Computed values

Crystal, Symmetry, System, Theory, Result
SnGe13, "Cm, no. 8", "neutral V_Ge (site 8 of 13), 42-atom supercell", GAM, theoretical energy gap between occupied and unoccupied states 0.000 eV
NaLi2AsO4, "Pmn21, no. 31", "Cl_O (site 2 of 3), substitution level 1/16", DD-PBE0, theoretical energy gap between occupied and unoccupied states 3.803 eV; total spin magnetic moment of the cell 1 μ_B; largest local spin magnetic moment μ_spin 0.281 μ_B
Ba2Cd2As3, "C2/m, no. 12", "Cu_Cd (site 2 of 2), substitution level 1/12", AM05, theoretical energy gap between occupied and unoccupied states 0.000 eV
t-hafnium oxide, -, "vanadium-for-hafnium substitution, substitution level 1/16", AK13, theoretical energy gap between occupied and unoccupied states 0.898 eV
CoC14N2H18O5, Pm, "F substituting for O (site 1 of 5), 1 in 5", hybrid DFT (HSE06), theoretical energy gap between occupied and unoccupied states 1.456 eV; total spin magnetic moment of the cell 2 μ_B; largest local spin magnetic moment μ_spin 2.612 μ_B
SrNi2F6, P-31m, "Cu substituting for Ni, 1 in 6", hybrid DFT (HSE06), theoretical energy gap between occupied and unoccupied states 4.459 eV; total spin magnetic moment of the cell 11 μ_B; largest local spin magnetic moment μ_spin 1.799 μ_B
Hg2Zn3S3Se2, "R3m, no. 160", "neutral Zn_i, 40-atom supercell", DFT-LDA, theoretical energy gap between occupied and unoccupied states 0.000 eV
HfAuN, R-3m, "Cu substituting for Au, 1 in 8", DFT (PBEsol), theoretical energy gap between occupied and unoccupied states 0.000 eV